Computed values

Pb4SnSeTe3S (space group Imm2) | PBE | average distance from S to its 6 nearest neighbors: 3.078 Å
monoclinic NaYSeS (space group Cm, #8) | r2SCAN | average distance from S to its 6 nearest neighbors: 2.867 Å | average distance from Se to its 6 nearest neighbors: 2.919 Å